First-principles data

According to transition-state theory on r2SCAN+rVV10, the reaction Si-H* + SiH2I2 → Si-SiH2I* + HI (ligand exchange on a hydrogen-ended surface) on H-passivated Si(100)-(2×1), each dimer atom bonded to one H (lateral cell area of 1.18 nm²) (remark: not checked against measurements) has a common logarithm of the barrier-crossing frequency per free site, in s⁻¹, from the gas at 1 Torr and 100 °C of -15.4, a common logarithm of the barrier-crossing frequency per free site, in s⁻¹, from the gas at 1 Torr and 200 °C of -11.9, a common logarithm of the barrier-crossing frequency per free site, in s⁻¹, from the gas at 1 Torr and 300 °C of -9.6, a common logarithm of the barrier-crossing frequency per free site, in s⁻¹, from the gas at 1 Torr and 400 °C of -8.0, a log k (base 10, s⁻¹) referenced to the adsorbed state, T = 100 °C of -7.3 and a log k (base 10, s⁻¹) referenced to the adsorbed state, T = 200 °C of -3.0.